[PBE] rock-salt CdTe(110) (#225), 12.9 Å thick: near-Fermi-level density of states (DOS, window half-width ≈ 0.2 eV) = 0.311 states/eV per atom
[PBEsol] NiCu5 (C2/m), (010) surface, 3.8 Å film: near-Fermi-level density of states (DOS, window half-width ≈ 0.2 eV) = 0.575 states/eV per atom
[PBE] AlCuIn (#216): near-Fermi-level density of states (DOS, window half-width ≈ 0.2 eV) = 0.327 states/eV per atom, avg. Fermi velocity vF = 11.76 10⁵ m/s
[PBE] Pd4S(100) (#114), 5.1 Å thick: near-Fermi-level density of states (DOS, window half-width ≈ 0.2 eV) = 1.128 states/eV per atom
[PBEsol] Fe2RhCo (P4/mmm), (110) surface, 8.2 Å film: near-Fermi-level density of states (DOS, window half-width ≈ 0.2 eV) = 0.754 states/eV per atom, near-EF spin polarization = -53.82 %, largest on-site spin moment = 2.990 μB
[PBE+D3(BJ)] Ag (Fm-3m), (111) surface, 4.8 Å film (remark: doubtful): near-Fermi-level density of states (DOS, window half-width ≈ 0.2 eV) = 0.300 states/eV per atom
[r²SCAN] Cu2Pt(010) (#11), 6.7 Å thick: near-Fermi-level density of states (DOS, window half-width ≈ 0.2 eV) = 0.458 states/eV per atom
[LDA] Ni3Sn4 (C2/m), (110) surface, 3.8 Å film: near-Fermi-level density of states (DOS, window half-width ≈ 0.2 eV) = 0.740 states/eV per atom
[r²SCAN] C2CrNb(11-20) (#187), 4.4 Å thick (remark: doubtful): near-Fermi-level density of states (DOS, window half-width ≈ 0.2 eV) = 1.076 states/eV per atom
[AM05] CHf2N (#123): near-Fermi-level density of states (DOS, window half-width ≈ 0.2 eV) = 0.216 states/eV per atom, avg. Fermi velocity vF = 9.061 10⁵ m/s
[PBEsol] IrCo2Ga3 (P4/mmm), (110) surface, 6.2 Å film: near-Fermi-level density of states (DOS, window half-width ≈ 0.2 eV) = 0.759 states/eV per atom, near-EF spin polarization = -25.37 %, largest on-site spin moment = 0.378 μB
[PBEsol+SOC] MoGe2, (001) film, about 12 Å thick, with As for the outermost Ge: near-Fermi-level density of states (DOS, window half-width ≈ 0.2 eV) = 0.782 states/eV per atom
[LDA] AuAg, (11-20) film, about 9 Å thick ({110} on the underlying cubic axes), with Zn for the outermost Ag: near-Fermi-level density of states (DOS, window half-width ≈ 0.2 eV) = 0.294 states/eV per atom
[PBE] L11 AgPt(10-10) (#166), 4.1 Å thick (remark: doubtful): near-Fermi-level density of states (DOS, window half-width ≈ 0.2 eV) = 0.722 states/eV per atom
[PBE+SOC] AuCuSb2(10-10) (#164), 14.8 Å thick (remark: doubtful): near-Fermi-level density of states (DOS, window half-width ≈ 0.2 eV) = 0.329 states/eV per atom
[LDA (VWN)] NiTe (#166), free-standing 2D crystal, 3 monolayers: near-Fermi-level density of states (DOS, window half-width ≈ 0.2 eV) = 0.696 states/eV per atom
[r²SCAN] MoTaW3(010) (#42), 4.5 Å thick (remark: doubtful): near-Fermi-level density of states (DOS, window half-width ≈ 0.2 eV) = 1.127 states/eV per atom
[LDA] As2CuY (#129): near-Fermi-level density of states (DOS, window half-width ≈ 0.2 eV) = 0.252 states/eV per atom
[PBEsol] NTi(001), 8.4 Å thick: near-Fermi-level density of states (DOS, window half-width ≈ 0.2 eV) = 0.546 states/eV per atom
[PBE] HfZrSiGe (Pmn21), (100) surface, 7.6 Å film: near-Fermi-level density of states (DOS, window half-width ≈ 0.2 eV) = 0.483 states/eV per atom
[PBE] Ag2NiSn (P4/nmm): near-Fermi-level density of states (DOS, window half-width ≈ 0.2 eV) = 0.453 states/eV per atom
[r²SCAN] PdSn4(001) (#68), 6.5 Å thick (remark: doubtful): near-Fermi-level density of states (DOS, window half-width ≈ 0.2 eV) = 0.480 states/eV per atom
[RPBE] bcc In(110), 13.5 Å thick (remark: doubtful): near-Fermi-level density of states (DOS, window half-width ≈ 0.2 eV) = 0.530 states/eV per atom
[r2SCAN+D3(BJ)-ATM] As3Br3Sb4 (#12): near-Fermi-level density of states (DOS, window half-width ≈ 0.2 eV) = 0.108 states/eV per atom
[PBEsol] Rh (Fm-3m), (311) surface, 12.5 Å film: near-Fermi-level density of states (DOS, window half-width ≈ 0.2 eV) = 1.504 states/eV per atom
[PBEsol] AlTa(010) (#65), 6.3 Å thick: near-Fermi-level density of states (DOS, window half-width ≈ 0.2 eV) = 0.641 states/eV per atom
[PBEsol] AuCuInSb(11-20) (#156), 6.5 Å thick: near-Fermi-level density of states (DOS, window half-width ≈ 0.2 eV) = 0.550 states/eV per atom
[PBEsol] C54 Si2Ti(001) (#70), 8.6 Å thick: near-Fermi-level density of states (DOS, window half-width ≈ 0.2 eV) = 0.772 states/eV per atom
[revPBE] CrGeNb (#189): near-Fermi-level density of states (DOS, window half-width ≈ 0.2 eV) = 0.560 states/eV per atom
[PBEsol] SeTeZr (#156): near-Fermi-level density of states (DOS, window half-width ≈ 0.2 eV) = 0.266 states/eV per atom, avg. Fermi velocity vF = 4.433 10⁵ m/s
[r²SCAN] PdTeSe (P21/c), (010) surface, 9.6 Å film: near-Fermi-level density of states (DOS, window half-width ≈ 0.2 eV) = 0.559 states/eV per atom
[PBEsol] ThCr2Si2-type BaRh2As2 (I4/mmm), (101) surface, 7.7 Å film: near-Fermi-level density of states (DOS, window half-width ≈ 0.2 eV) = 0.302 states/eV per atom